Simulation summary

KTl2Br3(0 1 0) surface (Immm), 6.5 Å thick film / r2SCAN / ionization potential: 5.7 eV
SiTe (C2), sheet, 1-layer / vdW-DF-cx / ionization potential: 4.3 eV
Pb4SnSTe4(0 1 0) surface (Cm), 9.1 Å thick film / vdW-DF3-opt2 / ionization potential: 4.9 eV
BiSO(1 0 0) surface (I4/mmm), 7.8 Å thick film / HSEsol+SOC / ionization potential: 5.1 eV
YTaN2O (Pmc21), (110) surface, 12.5 Å film / optB86b-vdW / ionization potential: 6.0 eV
V2MnBr6 (C2/m), sheet, 1-layer / r2SCAN (remark: not the ground state) / ionization potential: 5.3 eV
Ag2S3(1 0 0) surface (Fdd2), 12.0 Å thick film / LDA / ionization potential: 5.6 eV
CaZnP(1 1 0) surface (C2/m), 3.7 Å thick film / BEEF-vdW / ionization potential: 4.3 eV
Rb2PBr5(1 0 0) surface (I4mm), 19.3 Å thick film / WC / ionization potential: 5.6 eV
K2LiScCl6 (I4/m), (100) surface, 6.9 Å film / HISS / ionization potential: 7.9 eV
CsCeS2(11-20) surface (R-3m), 4.2 Å thick film / vdW-DF-cx+SOC / ionization potential: 2.5 eV
Pb4GeTe5(1 1 0) surface (I4), 14.2 Å thick film / HSE06 / ionization potential: 4.8 eV